Relaxed structures from a DFT study of CHCCHC adsorbed on Al/Ru-terminated RuAl(110)

They can include metastable forms and reference structures, such as a clean host or a free molecule. Learned potentials proposed many of the starting structures, and made any amorphous part.

A slab (Al32C4H2Ru32), relaxed in rev-vdW-DF2 with the first 32 atoms held:
70
Lattice="10.3674 0 0 -3.4558 9.7744 0 0 0 22.5" pbc="T T F"
Ru 0.864 1.222 6
Al 3.456 1.222 6
Ru 6.048 1.222 6
Al 8.639 1.222 6
Al 0 3.665 6
Ru 2.592 3.665 6
Al 5.184 3.665 6
Ru 7.776 3.665 6
Ru -0.864 6.109 6
Al 1.728 6.109 6
Ru 4.32 6.109 6
Al 6.912 6.109 6
Al -1.728 8.553 6
Ru 0.864 8.553 6
Al 3.456 8.553 6
Ru 6.048 8.553 6
Al 0 0 8.116
Ru 2.592 0 8.116
Al 5.184 0 8.116
Ru 7.776 0 8.116
Ru -0.864 2.444 8.116
Al 1.728 2.444 8.116
Ru 4.32 2.444 8.116
Al 6.912 2.444 8.116
Al -1.728 4.887 8.116
Ru 0.864 4.887 8.116
Al 3.456 4.887 8.116
Ru 6.048 4.887 8.116
Ru -2.592 7.331 8.116
Al 0 7.331 8.116
Ru 2.592 7.331 8.116
Al 5.184 7.331 8.116
Ru 0.863 1.22 10.228
Al 3.44 1.232 10.193
Ru 6.041 1.22 10.208
Al 8.632 1.222 10.222
Al -0.004 3.646 10.208
Ru 2.585 3.678 10.23
Al 5.185 3.663 10.233
Ru 7.766 3.657 10.191
Ru -0.878 6.079 10.2
Al 1.743 6.102 10.237
Ru 4.31 6.112 10.228
Al 6.895 6.112 10.202
Al -1.737 8.568 10.232
Ru 0.894 8.586 10.176
Al 3.48 8.56 10.208
Ru 6.065 8.551 10.233
Al -0.028 7.374 12.027
Al 10.329 0.057 12.348
Ru 4.261 2.384 12.294
Al 6.869 2.453 12.349
Ru 9.48 2.486 12.31
Al 3.523 4.839 12.335
Ru 6.086 4.933 12.307
Al 8.627 4.874 12.301
Ru 4.297 9.763 12.308
Al 1.682 2.464 12.378
Ru 0.89 4.929 12.448
Ru 2.531 7.315 12.433
Al 5.165 7.343 12.383
Ru 7.753 7.382 12.44
Ru -0.856 9.769 12.446
Al 1.744 9.76 12.368
C 1.112 6.603 13.605
C -0.864 8.14 13.782
C -2.084 8.799 13.936
C -0.042 7.07 14.319
H -2.565 9.123 14.864
H -0.463 6.458 15.129

A slab (Al32C4H2Ru32), relaxed in rev-vdW-DF2 with the first 32 atoms held:
70
Lattice="10.3674 0 0 -3.4558 9.7744 0 0 0 22.5" pbc="T T F"
Ru 0.864 1.222 6
Al 3.456 1.222 6
Ru 6.048 1.222 6
Al 8.639 1.222 6
Al 0 3.665 6
Ru 2.592 3.665 6
Al 5.184 3.665 6
Ru 7.776 3.665 6
Ru -0.864 6.109 6
Al 1.728 6.109 6
Ru 4.32 6.109 6
Al 6.912 6.109 6
Al -1.728 8.553 6
Ru 0.864 8.553 6
Al 3.456 8.553 6
Ru 6.048 8.553 6
Al 0 0 8.116
Ru 2.592 0 8.116
Al 5.184 0 8.116
Ru 7.776 0 8.116
Ru -0.864 2.444 8.116
Al 1.728 2.444 8.116
Ru 4.32 2.444 8.116
Al 6.912 2.444 8.116
Al -1.728 4.887 8.116
Ru 0.864 4.887 8.116
Al 3.456 4.887 8.116
Ru 6.048 4.887 8.116
Ru -2.592 7.331 8.116
Al 0 7.331 8.116
Ru 2.592 7.331 8.116
Al 5.184 7.331 8.116
Ru 0.847 1.225 10.236
Al 3.451 1.223 10.205
Ru 6.05 1.21 10.215
Al 8.634 1.215 10.224
Al 0.017 3.682 10.201
Ru 2.599 3.667 10.2
Al 5.186 3.688 10.226
Ru 7.791 3.66 10.247
Ru -0.869 6.12 10.205
Al 1.72 6.114 10.218
Ru 4.305 6.117 10.205
Al 6.89 6.099 10.214
Al 3.438 8.54 10.172
Al -1.727 8.559 10.211
Ru 0.859 8.555 10.205
Ru 6.043 8.559 10.239
Ru 4.283 2.434 12.294
Al 6.831 2.417 12.287
Al 1.736 2.462 12.317
Ru 0.888 4.913 12.299
Al 3.476 4.903 12.323
Ru -2.551 7.308 12.288
Al 0.033 7.334 12.345
Al 5.213 7.286 12.319
Ru 2.629 7.37 12.3
Ru -0.824 9.773 12.305
Al 5.202 0.009 12.351
Ru -0.856 2.421 12.39
Al -1.692 4.89 12.373
Ru 6.09 4.888 12.379
Al -3.379 9.71 12.375
Ru 4.342 9.748 12.406
C 8.877 0.909 13.675
C 8.249 3.13 13.878
C 7.108 3.904 13.925
C 9.014 2.083 14.487
H 6.582 3.976 14.892
H -0.688 2.181 15.349

A slab (Al32C4H2Ru32), relaxed in rev-vdW-DF2 with the first 32 atoms held:
70
Lattice="10.3674 0 0 -3.4558 9.7744 0 0 0 22.5" pbc="T T F"
Ru 0.864 1.222 6
Al 3.456 1.222 6
Ru 6.048 1.222 6
Al 8.639 1.222 6
Al 0 3.665 6
Ru 2.592 3.665 6
Al 5.184 3.665 6
Ru 7.776 3.665 6
Ru -0.864 6.109 6
Al 1.728 6.109 6
Ru 4.32 6.109 6
Al 6.912 6.109 6
Al -1.728 8.553 6
Ru 0.864 8.553 6
Al 3.456 8.553 6
Ru 6.048 8.553 6
Al 0 0 8.116
Ru 2.592 0 8.116
Al 5.184 0 8.116
Ru 7.776 0 8.116
Ru -0.864 2.444 8.116
Al 1.728 2.444 8.116
Ru 4.32 2.444 8.116
Al 6.912 2.444 8.116
Al -1.728 4.887 8.116
Ru 0.864 4.887 8.116
Al 3.456 4.887 8.116
Ru 6.048 4.887 8.116
Ru -2.592 7.331 8.116
Al 0 7.331 8.116
Ru 2.592 7.331 8.116
Al 5.184 7.331 8.116
Ru 0.886 1.247 10.188
Al 3.488 1.246 10.209
Ru 6.082 1.215 10.234
Al 8.655 1.234 10.239
Al -0.002 3.671 10.203
Ru 2.589 3.668 10.206
Al 5.19 3.675 10.236
Ru 7.779 3.668 10.243
Ru -0.886 6.114 10.222
Al 1.699 6.098 10.217
Ru 4.297 6.088 10.177
Al -1.711 8.549 10.184
Al 3.428 8.537 10.191
Ru 6.037 8.544 10.227
Ru 0.859 8.56 10.198
Al 6.905 6.104 10.259
Al 4.957 7.293 12.223
Al -3.227 9.746 12.184
Ru 4.332 2.476 12.316
Al 6.873 2.521 12.319
Ru 0.835 4.817 12.308
Al 8.653 4.845 12.333
Al 3.418 4.896 12.347
Al -0.053 7.274 12.347
Ru 2.476 7.335 12.29
Ru -0.748 9.759 12.268
Al 5.226 0.04 12.36
Al 1.762 2.422 12.354
Ru 7.75 7.36 12.425
Ru 4.329 9.768 12.371
Ru 9.52 2.31 12.496
Ru 6.03 5.014 12.45
C 9.153 0.756 13.6
C 6.332 6.687 13.847
C 6.353 8.094 13.767
C 5.596 9.234 14.241
H 6.357 6.12 14.793
H 5.034 9.123 15.177

A slab (Al32C4H2Ru32), relaxed in rev-vdW-DF2 with the first 32 atoms held:
70
Lattice="10.3674 0 0 -3.4558 9.7744 0 0 0 22.5" pbc="T T F"
Ru 0.864 1.222 6
Al 3.456 1.222 6
Ru 6.048 1.222 6
Al 8.639 1.222 6
Al 0 3.665 6
Ru 2.592 3.665 6
Al 5.184 3.665 6
Ru 7.776 3.665 6
Ru -0.864 6.109 6
Al 1.728 6.109 6
Ru 4.32 6.109 6
Al 6.912 6.109 6
Al -1.728 8.553 6
Ru 0.864 8.553 6
Al 3.456 8.553 6
Ru 6.048 8.553 6
Al 0 0 8.116
Ru 2.592 0 8.116
Al 5.184 0 8.116
Ru 7.776 0 8.116
Ru -0.864 2.444 8.116
Al 1.728 2.444 8.116
Ru 4.32 2.444 8.116
Al 6.912 2.444 8.116
Al -1.728 4.887 8.116
Ru 0.864 4.887 8.116
Al 3.456 4.887 8.116
Ru 6.048 4.887 8.116
Ru -2.592 7.331 8.116
Al 0 7.331 8.116
Ru 2.592 7.331 8.116
Al 5.184 7.331 8.116
Ru 0.852 1.217 10.201
Al 3.441 1.197 10.204
Ru 6.029 1.238 10.226
Al 8.633 1.208 10.226
Al 0.002 3.674 10.227
Ru 2.596 3.658 10.222
Al 5.204 3.666 10.233
Ru 7.776 3.664 10.228
Ru -0.857 6.098 10.221
Al 1.709 6.111 10.246
Ru 4.344 6.148 10.163
Al 6.929 6.104 10.189
Al -1.736 8.547 10.227
Ru 0.863 8.541 10.211
Ru 6.046 8.546 10.203
Al 3.445 8.571 10.209
Al 3.516 5.032 12.101
Al 5.149 0.017 12.338
Ru -0.819 2.408 12.302
Al 1.748 2.425 12.339
Al 6.984 2.392 12.316
Ru 7.727 7.247 12.302
Al -0.067 7.34 12.306
Al 5.176 7.329 12.343
Ru 4.291 9.729 12.311
Ru -0.89 9.771 12.311
Ru 4.33 2.459 12.391
Al -1.686 4.841 12.353
Ru 2.557 7.351 12.403
Al 6.899 9.728 12.35
Ru 0.924 4.866 12.491
Ru 6.026 4.86 12.476
C 4.78 3.946 13.639
C 2.297 5.871 13.842
C 2.395 4.488 13.886
C 3.524 3.566 14.23
H 2.306 6.536 14.732
H 3.453 2.921 15.112

A slab (Al32C4H2Ru32), relaxed in rev-vdW-DF2 with the first 32 atoms held:
70
Lattice="10.3674 0 0 -3.4558 9.7744 0 0 0 22.5" pbc="T T F"
Ru 0.864 1.222 6
Al 3.456 1.222 6
Ru 6.048 1.222 6
Al 8.639 1.222 6
Al 0 3.665 6
Ru 2.592 3.665 6
Al 5.184 3.665 6
Ru 7.776 3.665 6
Ru -0.864 6.109 6
Al 1.728 6.109 6
Ru 4.32 6.109 6
Al 6.912 6.109 6
Al -1.728 8.553 6
Ru 0.864 8.553 6
Al 3.456 8.553 6
Ru 6.048 8.553 6
Al 0 0 8.116
Ru 2.592 0 8.116
Al 5.184 0 8.116
Ru 7.776 0 8.116
Ru -0.864 2.444 8.116
Al 1.728 2.444 8.116
Ru 4.32 2.444 8.116
Al 6.912 2.444 8.116
Al -1.728 4.887 8.116
Ru 0.864 4.887 8.116
Al 3.456 4.887 8.116
Ru 6.048 4.887 8.116
Ru -2.592 7.331 8.116
Al 0 7.331 8.116
Ru 2.592 7.331 8.116
Al 5.184 7.331 8.116
Ru 0.869 1.215 10.249
Al 3.465 1.225 10.215
Ru 6.079 1.205 10.219
Al 8.672 1.275 10.23
Al 0.004 3.67 10.181
Ru 2.59 3.66 10.206
Al 5.172 3.657 10.199
Ru 7.769 3.682 10.22
Ru -0.859 6.107 10.206
Al 1.719 6.09 10.185
Ru 4.311 6.111 10.246
Al 6.915 6.128 10.218
Al -1.73 8.546 10.182
Ru 0.868 8.537 10.214
Al 3.439 8.524 10.199
Ru 6.027 8.585 10.241
Al 5.086 0.033 12.309
Ru 7.675 0.041 12.328
Ru 4.333 2.47 12.306
Al 6.915 2.46 12.338
Ru 6.062 4.832 12.291
Ru 0.867 4.862 12.291
Al 5.334 7.241 12.336
Al 0.087 7.292 12.346
Ru -2.5 7.365 12.301
Ru -0.884 9.71 12.284
Al 1.775 2.414 12.357
Ru -0.83 2.499 12.431
Al -1.73 4.919 12.358
Al 3.435 4.87 12.356
Ru 2.671 7.353 12.428
Al 6.902 9.765 12.385
C 3.93 8.225 13.615
C 8.92 0.263 14.031
C 9.663 1.398 14.144
C 4.37 9.262 14.497
H -0.134 1.682 15.039
H 3.73 9.624 15.313
